Computed values

We ran rev-vdW-DF2 on CH₃NH adsorbed on Si-terminated MnP-type RhSi(011) (axes b < a < c) and found that its nearest surface Si distance from adsorbate N is 1.72 Å, its C–H bond length in the adsorbate is 1.10 Å, its C–N bond length in the adsorbate is 1.46 Å and its N–H bond length in the adsorbate is 1.02 Å.

When a full inhibitor layer of C6H6 (bound by C6H6 → C6H5* + ½ H2) on clean W(110) surface (1.48 nm² periodic slab, molecular surface concentration 2.7 nm⁻²) is calculated with r2SCAN+rVV10 (remark: this method missed its lab check on layers' densities and losses), the layer-averaged reaction energy per molecule is -1.83 eV and the reaction energy for returning the most weakly bound molecule to the layer is -1.54 eV.

When diffusion of interstitial Pt in cubic tantalum(IV) carbide (TaC) (Fm3̄m, #225) is calculated with r2SCAN (remark: not checked against measurements), the 3D migration barrier is 2.70 eV, the highest saddle-point energy along the Pt diffusion path relative to bulk Pt is 11.43 eV, the relative energy of the true interstitial configuration, referenced to the most stable configuration with the atom on a host site is 0.78 eV and the activation energy for migration as a true interstitial, with no stop on a host atom's site is 1.93 eV.

When an O vacancy (charge +1; the missing O was bonded to 2 Ga and 1 Zn; nearest metals Ga at 2.3 Å, Zn at 2.7 Å, Ga at 3.2 Å, Ga at 3.3 Å and Zn at 3.5 Å) in amorphous InGaZnO4 is calculated with r2SCAN (remark: not checked against measurements; a learned potential made the glass; this form is never the stable one in HSE06), the rms EPR linewidth ΔB_rms (whole pattern, In, Ga and H hyperfine structure) is 51.9 mT, the square root of the second central moment of the full EPR spectrum due to In, Ga and H hyperfine interactions without the nucleus contributing most is 4.2 mT and the fractional spin participation ratio in a supercell of approximately 170 atoms is 0.048.